Computed values

PBE predicts that H2PbCr2As2O10 (C2/m, No. 12) has a mean electron effective mass of 0.87 m_e.